DFT results

| Formula | Symmetry | System | Theory | Result | lab value |
|---|---|---|---|---|---|
| GaAlAsSb | P3m1 | - | PW91 | lowest optical phonon at the zone centre (negative if imaginary) 49.15 cm⁻¹ | - |
| LiW3S6 | P-3m1 | - | GFN1-xTB (tight binding) | lowest optical phonon at the zone centre (negative if imaginary) 27.05 cm⁻¹ | - |
| GeSnO4 | P21/c | +1.6% biaxial strain in the (001) plane | DFT-PBE | lowest optical phonon at the zone centre (negative if imaginary) 123.0 cm⁻¹ | - |
| Al2PAs | R3m | - | DFT (LDA) | lowest optical phonon at the zone centre (negative if imaginary) 86.31 cm⁻¹ | - |
| zinc-blende InP | F4̄3m, No. 216 | +2% biaxial (001) strain at constant perpendicular cell length | rev-vdW-DF2 | lowest optical phonon at the zone centre (negative if imaginary) 272.8 cm⁻¹ | - |
| CdI2-type MgI₂ | P3̄m1, No. 164 | biaxially strained by -1.6% in the (0001) plane | rVV10 | lowest optical phonon at the zone centre (negative if imaginary) 63.83 cm⁻¹ | - |
| ZnSiO₃ | Pnma, No. 62 | - | DFT-PBEsol | lowest optical phonon at the zone centre (negative if imaginary) 138.1 cm⁻¹; mean electronic relative permittivity 4.070; long-wavelength refractive index (mean over directions) 2.017 | ZnSiO3 (amorphous): refractive index = 1.65 (at 589 nm) |
| stannite-type Cu₂HgSiTe₄ | - | - | DFT (LDA) | lowest optical phonon at the zone centre (negative if imaginary) 33.08 cm⁻¹ | - |
| MgSiAs₂ | R3̄m, No. 166 | - | DFT-PBEsol | lowest optical phonon at the zone centre (negative if imaginary) 116.3 cm⁻¹ | - |
| hcp Ni | - | biaxially strained by -0.8% in the (112̄0) plane | DFT-PBEsol | lowest optical phonon at the zone centre (negative if imaginary) 143.8 cm⁻¹ | - |
| B2NP | P-6m2 | - | PBE+D3(BJ) | lowest optical phonon at the zone centre (negative if imaginary) -222.2 cm⁻¹ | - |
| CaCd₂ | I4/mmm, No. 139 | - | AM05 | lowest optical phonon at the zone centre (negative if imaginary) 110.4 cm⁻¹ | - |
| FeRu | P4/mmm | +1% uniaxial strain along [100], other dimensions held | SevenNet-l3i5 (machine-learned potential) | lowest optical phonon at the zone centre (negative if imaginary) 92.91 cm⁻¹ | - |
| WSiGe | P3₂12, No. 153 | [0001] axis strained uniaxially by -1.5% | DFT-PBEsol | lowest optical phonon at the zone centre (negative if imaginary) 129.2 cm⁻¹ | - |
| MgAg | R3̄m, No. 166 | - | SevenNet-0 (machine-learned potential) | lowest optical phonon at the zone centre (negative if imaginary) 124.0 cm⁻¹ | - |
| NaSb | P4/mmm | on the lattice of NaBi | DFT-PBEsol | lowest optical phonon at the zone centre (negative if imaginary) 106.2 cm⁻¹ | - |
| NaCuSe | P4/nmm, No. 129 | [110] axis strained uniaxially by +2.4% | PBEsol+D3(BJ) | lowest optical phonon at the zone centre (negative if imaginary) 55.75 cm⁻¹ | - |
| ordered Si₀.₅Ge₀.₅ | Pmma, No. 51 | - | PET-OMAD-S (machine-learned potential) | lowest optical phonon at the zone centre (negative if imaginary) 92.84 cm⁻¹ | - |
| In₂CO | P6̄m2, No. 187 | - | SevenNet-l3i5 (machine-learned potential) | lowest optical phonon at the zone centre (negative if imaginary) 109.7 cm⁻¹ | - |
| Sr₂RuSnO₆ | C2/m, No. 12 | - | SevenNet-l3i5 (machine-learned potential) | lowest optical phonon at the zone centre (negative if imaginary) 77.31 cm⁻¹ | - |
| Hf₃MoN₄ | Cmmm, No. 65 | - | PET-MAD-S 1.6 (machine-learned potential) | lowest optical phonon at the zone centre (negative if imaginary) -178.8 cm⁻¹ | - |
| Ba₃ZrHf₂O₉ | P4/mmm, No. 123 | - | MACE-MPA-0 (machine-learned potential) | lowest optical phonon at the zone centre (negative if imaginary) 65.68 cm⁻¹ | - |
| Sr₂BiNbO₆ | I4/m, No. 87 | - | MACE-MPA-0+D3(BJ) (machine-learned potential) | lowest optical phonon at the zone centre (negative if imaginary) -113.0 cm⁻¹ | - |
| GeSi₂ | Imma, No. 74 | at a pressure of 4.5 GPa | DFT-PBEsol | lowest optical phonon at the zone centre (negative if imaginary) 90.10 cm⁻¹ | - |